First-principles data

CoInSn in F-43m, #216 by r²SCAN → electron occupation of the 3d subshell per cobalt atom 8.1, DOS-weighted average of E − EF over occupied Co 3d states -1.38 eV, electron occupation of the 5s subshell per indium atom 1.2, DOS-weighted average of E − EF over occupied In 5s states -5.84 eV, electron occupation of the 5p subshell per indium atom 2.0, DOS-weighted average of E − EF over occupied In 5p states -3.83 eV
AcScO3 in Imma by r²SCAN → electron occupation of the 3d subshell per scandium atom 1.2, centroid of the occupied Sc 3d PDOS (E_VBM = 0) -2.23 eV, electron occupation of the 6d subshell per actinium atom 1.1, centroid of the occupied Ac 6d PDOS (E_VBM = 0) -2.16 eV, electron occupation of the 5f subshell per actinium atom 0.4, centroid of the occupied Ac 5f PDOS (E_VBM = 0) -1.61 eV
C6H15Cl3N3P3 in P-1 by r2SCAN+rVV10 → electron occupation of the 2p subshell per nitrogen atom 4.0, centroid of the occupied N 2p PDOS (E_VBM = 0) -5.23 eV, electron occupation of the 3p subshell per chlorine atom 5.4, centroid of the occupied Cl 3p PDOS (E_VBM = 0) -2.50 eV
Ba3Cu2Ga2 in C2/m, #12 by r²SCAN → electron occupation of the 4p subshell per gallium atom 2.9, DOS-weighted average of E − EF over occupied Ga 4p states -1.47 eV
Ce4N2Te2Se in C2/m, #12 by r2SCAN+rVV10 → electron occupation of the 5d subshell per cerium atom 1.6, DOS-weighted average of E − EF over occupied Ce 5d states -3.43 eV, electron occupation of the 4f subshell per cerium atom 1.2, DOS-weighted average of E − EF over occupied Ce 4f states -0.57 eV, electron occupation of the 2p subshell per nitrogen atom 3.8, DOS-weighted average of E − EF over occupied N 2p states -3.00 eV
KCN5O3 in P2/c, #13 by r²SCAN → electron occupation of the 3p subshell per potassium atom 6.0, centroid of the occupied K 3p PDOS (E_VBM = 0) -12.12 eV, electron occupation of the 2p subshell per carbon atom 2.0, centroid of the occupied C 2p PDOS (E_VBM = 0) -6.37 eV, electron occupation of the 2p subshell per nitrogen atom 2.8, centroid of the occupied N 2p PDOS (E_VBM = 0) -5.54 eV
Ba2MgAg3In4 in P-4m2, #115 by r²SCAN → electron occupation of the 5p subshell per barium atom 6.0, DOS-weighted average of E − EF over occupied Ba 5p states -13.74 eV, electron occupation of the 4d subshell per silver atom 9.8, DOS-weighted average of E − EF over occupied Ag 4d states -4.88 eV, electron occupation of the 5s subshell per indium atom 1.5, DOS-weighted average of E − EF over occupied In 5s states -5.29 eV
Ba2Au3InGa4 in P-4m2, #115 by r²SCAN → electron occupation of the 5p subshell per barium atom 5.9, DOS-weighted average of E − EF over occupied Ba 5p states -13.45 eV, electron occupation of the 5d subshell per gold atom 9.6, DOS-weighted average of E − EF over occupied Au 5d states -4.84 eV, electron occupation of the 5s subshell per indium atom 1.1, DOS-weighted average of E − EF over occupied In 5s states -5.74 eV
pyrochlore Sc2Ge2O7 by r²SCAN → electron occupation of the 3d subshell per scandium atom 1.1, centroid of the occupied Sc 3d PDOS (E_VBM = 0) -2.78 eV, electron occupation of the 4s subshell per germanium atom 0.6, centroid of the occupied Ge 4s PDOS (E_VBM = 0) -7.47 eV, electron occupation of the 4p subshell per germanium atom 0.9, centroid of the occupied Ge 4p PDOS (E_VBM = 0) -4.54 eV
NiPd2Ga8 in C2/m, #12 by r²SCAN → electron occupation of the 4p subshell per gallium atom 2.0, DOS-weighted average of E − EF over occupied Ga 4p states -4.19 eV
SrBiInCl6 in P-31c, #163 by r2SCAN+rVV10 → electron occupation of the 3p subshell per chlorine atom 5.6, centroid of the occupied Cl 3p PDOS (E_VBM = 0) -2.74 eV
Mg6PdSb2 in P-62m by r²SCAN → electron occupation of the 4d subshell per palladium atom 9.7, DOS-weighted average of E − EF over occupied Pd 4d states -3.25 eV, electron occupation of the 5s subshell per antimony atom 1.9, DOS-weighted average of E − EF over occupied Sb 5s states -9.50 eV, electron occupation of the 5p subshell per antimony atom 4.9, DOS-weighted average of E − EF over occupied Sb 5p states -2.78 eV